{"formula": "WPtRu", "sg": "No. 129", "xc": "DFT-LDA", "formation energy [eV per atom]": -0.08}
{"formula": "Sc2HfSnC", "sg": "No. 123", "xc": "r²SCAN", "formation energy [eV per atom]": -0.80}
{"formula": "TiWMoSi6", "sg": "Fmm2", "xc": "r2SCAN+SOC", "formation energy [eV per atom]": -0.38}
{"formula": "YFe2SiP", "sg": "No. 107", "xc": "r²SCAN", "formation energy [eV per atom]": -0.74}
{"formula": "ordered Ga0.8Al0.2Sb", "sg": "No. 119", "xc": "optB88-vdW", "formation energy [eV per atom]": -0.18}
{"formula": "Cd3Mg2STe4", "sg": "No. 160", "xc": "HSE", "formation energy [eV per atom]": -0.80}
{"formula": "CrPdNi4", "sg": "F-43m", "xc": "r²SCAN", "remark": "not the ground state", "formation energy [eV per atom]": 0.08}
{"formula": "NbPtZn", "sg": "No. 187", "xc": "GAM", "formation energy [eV per atom]": -0.33}
{"formula": "LuYO4", "sg": "No. 8", "xc": "SevenNet-0 (machine-learned potential)", "remark": "doubtful: it relaxed to a cell whose proportions differ from the given one's by over 8%", "formation energy [eV per atom]": -2.97}
{"formula": "VMo2P3", "sg": "R32", "xc": "vdW-DF-cx", "remark": "doubtful: it includes the strain energy of another functional's geometry", "formation energy [eV per atom]": -0.76}
{"formula": "SbNbO4", "sg": "P21/c", "xc": "SevenNet-l3i5+D3(BJ) (machine-learned potential)", "formation energy [eV per atom]": -2.05}
{"formula": "Hf2Zr3TiN6", "sg": "No. 189", "xc": "HSE", "formation energy [eV per atom]": -1.75}